DFT results

- trigonal MoReP2 [P-3m1]: SevenNet-l3i5 (machine-learned potential) elastic stiffness constant C44 153.5 GPa
- trigonal Ga2AlAs3 [P3m1]: MACE-MPA-0+D3(BJ) (machine-learned potential) elastic stiffness constant C44 31.42 GPa
- cubic FeCo3 [Pm-3m]: r2SCAN+rVV10 elastic stiffness constant C44 141.4 GPa, largest local magnetic moment (spin contribution) 2.903 Bohr magnetons, ν_VRH 0.345, longitudinal acoustic velocity (polycrystalline average) 5.864 km/s, transverse sound velocity vt of the polycrystalline aggregate 2.850 km/s, Debye temperature derived from elastic moduli 429.4 K
- tetragonal BaSrGe2O6 [P4/mmm]: rigid-ion Morse (force field) elastic stiffness constant C44 156.5 GPa
- hexagonal Ti3Co3GeSi2 [P-62m]: SevenNet-0 (machine-learned potential) elastic stiffness constant C44 67.96 GPa, ν_VRH 0.363, longitudinal acoustic velocity (polycrystalline average) 6.348 km/s, transverse sound velocity vt of the polycrystalline aggregate 2.941 km/s, Debye temperature derived from elastic moduli 416.1 K
- trigonal MgCdZnS3 [P3m1]: PET-OMAD-S+D3(BJ) (machine-learned potential) elastic stiffness constant C44 15.43 GPa
- rhombohedral GaAl6P7 [R3m]: MACE-MPA-0+D3(BJ) (machine-learned potential) elastic stiffness constant C44 37.36 GPa
- PdAgAl4 [P4/mmm]: PET-OMat-S (machine-learned potential) elastic stiffness constant C44 50.35 GPa
- trigonal LuAgZnP2 [P3m1]: PET-MAD-S 1.6 (machine-learned potential) elastic stiffness constant C44 6.60 GPa, ν_VRH 0.398, longitudinal acoustic velocity (polycrystalline average) 4.004 km/s, transverse sound velocity vt of the polycrystalline aggregate 1.645 km/s, Debye temperature derived from elastic moduli 209.1 K
- trigonal KLiNb2Se4 [P-3m1]: SevenNet-0 (machine-learned potential) elastic stiffness constant C44 22.18 GPa, ν_VRH 0.312, longitudinal acoustic velocity (polycrystalline average) 4.309 km/s, transverse sound velocity vt of the polycrystalline aggregate 2.251 km/s, Debye temperature derived from elastic moduli 272.3 K
- TiN: r2SCAN meta-GGA elastic stiffness constant C44 180.9 GPa, ν_VRH 0.223, longitudinal acoustic velocity (polycrystalline average) 10.31 km/s, transverse sound velocity vt of the polycrystalline aggregate 6.156 km/s, Debye temperature derived from elastic moduli 956.7 K [experiment: C44 = 163 GPa (cubic), Poisson's ratio = 0.222 (ceramic, hot isostatically pressed at 180 MPa, about 99.3% dense, vibrating discs), longitudinal speed of sound = 9.4 km/s (Brillouin scattering), transverse speed of sound = 5.72 km/s (Brillouin scattering), Debye temperature = 650 K]
- rhombohedral ordered HgSe0.5Te0.5 [R3m]: PET-MAD-S 1.6+D3(BJ) (machine-learned potential) elastic stiffness constant C44 10.46 GPa, ν_VRH 0.377, longitudinal acoustic velocity (polycrystalline average) 2.740 km/s, transverse sound velocity vt of the polycrystalline aggregate 1.216 km/s, Debye temperature derived from elastic moduli 128.6 K
- trigonal Mg3Si2GeP6 [P31m]: MACE-MPA-0 (machine-learned potential) elastic stiffness constant C44 15.57 GPa, ν_VRH 0.364, longitudinal acoustic velocity (polycrystalline average) 5.522 km/s, transverse sound velocity vt of the polycrystalline aggregate 2.551 km/s, Debye temperature derived from elastic moduli 304.7 K
- tetragonal Ge3C [P-4m2]: PET-MAD-S 1.6 (machine-learned potential) elastic stiffness constant C44 78.00 GPa, ν_VRH 0.253, Vickers hardness (empirical model) 9.217 GPa, longitudinal acoustic velocity (polycrystalline average) 5.715 km/s, transverse sound velocity vt of the polycrystalline aggregate 3.286 km/s, Debye temperature derived from elastic moduli 423.5 K
- tetragonal CdO [P42/mnm]: PET-MAD-S 1.6 (machine-learned potential) elastic stiffness constant C44 12.40 GPa, ν_VRH 0.441
- trigonal BVCSn [P3m1]: PET-OMat-S (machine-learned potential) elastic stiffness constant C44 3.62 GPa, ν_VRH 0.340
- rhombohedral Li2NbBiO6 [R3]: MACE-MPA-0 (machine-learned potential) elastic stiffness constant C44 17.85 GPa, ν_VRH 0.328, longitudinal acoustic velocity (polycrystalline average) 4.553 km/s, transverse sound velocity vt of the polycrystalline aggregate 2.305 km/s, Debye temperature derived from elastic moduli 332.0 K
- trigonal Ga2AlP2Sb [P3m1]: DFT (PBE) (remark: doubtful) elastic stiffness constant C44 33.40 GPa, ν_VRH 0.280, Vickers hardness (empirical model) 4.813 GPa, longitudinal acoustic velocity (polycrystalline average) 5.064 km/s, transverse sound velocity vt of the polycrystalline aggregate 2.802 km/s, Debye temperature derived from elastic moduli 322.8 K
- cubic Cs2NaBiF6 [Fm-3m]: DFT-LDA elastic stiffness constant C44 18.19 GPa, ν_VRH 0.291, longitudinal acoustic velocity (polycrystalline average) 3.647 km/s, transverse sound velocity vt of the polycrystalline aggregate 1.980 km/s, Debye temperature derived from elastic moduli 252.0 K
- rhombohedral ordered AlP0.5As0.5 [R3m]: PET-OMat-S+D3(BJ) (machine-learned potential) elastic stiffness constant C44 37.67 GPa, ν_VRH 0.276, Vickers hardness (empirical model) 6.436 GPa, longitudinal acoustic velocity (polycrystalline average) 6.678 km/s, transverse sound velocity vt of the polycrystalline aggregate 3.713 km/s, Debye temperature derived from elastic moduli 443.0 K
- hexagonal WMoS2Te2 [P-6m2]: PET-OMAD-S+D3(BJ) (machine-learned potential) elastic stiffness constant C44 31.62 GPa, ν_VRH 0.239
- SnGe2Si2 [R3m]: PET-OMat-S (machine-learned potential) elastic stiffness constant C44 36.49 GPa, ν_VRH 0.225, Vickers hardness (empirical model) 6.076 GPa, longitudinal acoustic velocity (polycrystalline average) 5.134 km/s, transverse sound velocity vt of the polycrystalline aggregate 3.059 km/s, Debye temperature derived from elastic moduli 346.1 K
- beta-GaTe: PBE+D3(BJ) elastic stiffness constant C44 10.72 GPa, ν_VRH 0.236, DOS within ~0.2 eV of EF 0.016 states/eV per atom
- LiAlSe2 [R3m]: PET-OMat-S (machine-learned potential) elastic stiffness constant C44 11.46 GPa